Simulation summary

crystal	system	functional	remark	¹¹⁵In isotropic hyperfine coupling constant [MHz]	principal ¹¹⁵In hyperfine coupling constant of least magnitude [MHz]	¹¹⁵In A-tensor principal value (middle by absolute value) [MHz]	¹¹⁵In hyperfine coupling tensor principal component (largest in magnitude) [MHz]
low-density a-InGaZnO4 model with ρ = 5.24 g·cm⁻³	In atom (neighbours O at 2.07, 2.08, 2.14, 2.15 and 2.22 Å; nearest metal Zn at 2.98 Å; 6.47 Å from the defect) at an O vacancy holding one H (charge 0; as H on metal; the missing O was bonded to 2 Ga and 1 Zn; nearest metals Ga at 1.7 Å, Zn at 2.0 Å, Ga at 2.3 Å, Zn at 3.0 Å and Zn at 3.4 Å)	r2SCAN meta-GGA	not checked against measurements; a learned potential made the glass; it may ionize in a larger cell; this method's Ga and In couplings were 30 to 70% too small in two measured radicals; the isotropic part lacks core polarization; this form is never the stable one in HSE06	85.8	84.0	84.5	89.0
amorphous In-Zn oxide (In:Zn = 2:1)	In atom (neighbours O at 2.06, 2.11, 2.19 and 2.33 Å; nearest metal In at 3.26 Å; 1.96 Å from the defect) with the most spin in its sphere at an O vacancy with one H 3.3 Å away (charge 0; as H on metal; the missing O was bonded to 1 In and 2 Zn; the metals nearest to the vacant site are In at 2.0 Å, In at 2.0 Å, In at 2.6 Å, In at 2.7 Å and In at 3.8 Å)	r2SCAN meta-GGA	not checked against measurements; a learned potential made the glass; it may ionize in a larger cell; this method's Ga and In couplings were 30 to 70% too small in two measured radicals; the isotropic part lacks core polarization; this form is never the stable one in HSE06	1789	1726	1729	1912
amorphous phase of In-Ga-Zn-O with 2:3:1 cation stoichiometry	In atom (neighbours O at 2.11, 2.12, 2.14, 2.17 and 2.28 Å; nearest metal Ga at 3.11 Å; 4.2 Å from the defect) at an O vacancy with one H 2.3 Å away (charge 0; as H on metal; the missing O was bonded to 2 In and 1 Ga; the metals nearest to the vacant site are Ga at 1.7 Å, In at 1.8 Å, In at 2.5 Å, Ga at 2.9 Å and Zn at 3.1 Å)	HSE06 on r²SCAN geometries	not checked against measurements; a learned potential made the glass; this method's Ga and In couplings were 30 to 70% too small in two measured radicals; the isotropic part lacks core polarization; this form is never the stable one in HSE06	58.5	56.6	56.8	62.1
amorphous phase of In-Ga-Zn-O with 3:1:2 cation stoichiometry	In atom (neighbours O at 2.13, 2.20, 2.23 and 2.27 Å; H at 1.79 Å; nearest metal Ga at 2.97 Å; 1.79 Å from the defect) at an O vacancy with one H 2.7 Å away (charge 0; as H on metal; the missing O was bonded to 1 In, 1 Ga and 2 Zn; the metals nearest to the vacant site are Ga at 1.7 Å, In at 2.0 Å, Zn at 2.8 Å, Zn at 3.0 Å and Zn at 3.0 Å)	HSE06 on r²SCAN geometries	not checked against measurements; a learned potential made the glass; it may ionize in a larger cell; this method's Ga and In couplings were 30 to 70% too small in two measured radicals; the isotropic part lacks core polarization; this form is never the stable one in HSE06	496	427	431	630